Simulation summary

hydroxylated monoclinic HfO<sub>2</sub> (-111) facet with 2.3 terminal OH and 2.3 μ-OH groups per nm², surface Hf atom (bonded to 7 O, and to N of the adsorbate; 1.8 Å below the adsorbate-free surface's top heavy atom) beside intact adsorbed NH, coverage 0.76 per nm² by HSE06 ΔSCF on r2SCAN+rVV10 geometries (remark: its lab check passed, but had no case like this; its calibration, in a metal, may not carry over; less sure for a transition metal in a compound) => binding energy E<sub>b</sub> of the hafnium 4f7/2 level with respect to the vacuum level of the surface without adsorbates (calibrated to one measured line) 21.43 eV